First-principles data

| Crystal | Case | Theory | Result |
|---|---|---|---|
| intermediate in the aqueous cleavage of the B-O bond of [B(OH)F2-OSiH3]⁻ (a cluster model of borosilicate glass) by water | 3 further explicit waters, in pure water, dissociative path; at this point: with the bond broken and nothing in its place | B3LYP-D4/C-PCM | B–O distance to the leaving group 3.288 Å |
| third transition state in the aqueous cleavage of the B-O bond of B(OH)2-OB(OH)2 (a cluster model of B2O3) by HF with H3O⁺ | 3 further explicit waters, etchant at 1 mol/L, its parts already together, associative path; at this point: B-O breaks | B3LYP-D4/C-PCM | B–O distance to the leaving group 1.996 Å; abs(ν_imag) 208 1/cm |